When the reaction Ru(CH2CHCH2)2(cod)* + O* → Ru(CH2CHCH2)2* + cyclo[CH(O)CH2CH2CHCHCH2CH2CH]* on Ru(0001) precovered with 7.5 O per nm² (1.59 nm² cell, cod: 1,5-cyclooctadiene) is calculated with rev-vdW-DF2 (remark: this method missed its lab check on clean surfaces' barriers; only an estimate, as no saddle converged; the clean surface's cell may differ in width; the clean surface's value is doubtful), the change in apparent activation energy relative to the clean surface, both measured from the gas phase is 2.36 eV. When the Rh(acac)3* → Rh(acac)2* + acac* step on rhodium (111) bearing 1.3 adsorbed acetylacetonate per nm² (1.57 nm² cell, acac: acetylacetonate) is calculated with optB88-vdW//rev-vdW-DF2 (remark: the same calculation in rev-vdW-DF2 missed its lab check on clean surfaces' barriers; DFT didn't follow the whole path; the clean surface's value is doubtful; further bonds break past the saddle), the change in apparent activation energy relative to the clean surface, both measured from the gas phase is 1.55 eV.